Compound & System & Functional & Remark & ⁷¹Ga NMR quadrupolar coupling parameter C_Q [MHz] & Quadrupole asymmetry parameter η \\
\hline
a-Ga-Zn-O (cation ratio Ga:Zn = 5:1) & Ga atom (bonded to 5 O; 3.85 Å from the defect) at interstitial H (charge +1; as a hydroxyl; nearest metals Ga at 2.3 Å, Ga at 2.4 Å, Ga at 2.7 Å, Ga at 2.9 Å and Ga at 3.1 Å) & r2SCAN meta-GGA & such values missed their lab check; a learned potential made the glass & 20.5 & 0.23 \\